| Formula | Space group | Functional | Lattice constant a [Å] | Lattice constant c [Å] | Density [g/cm³] | Mean distance to the nearest neighbour [Å] | Shortest distance between two atoms [Å] |
|---|---|---|---|---|---|---|---|
| Sn4Ni2Pt | R-3m | r2SCAN | 4.159 | 26.79 | 9.774 | 2.628 | 2.577 |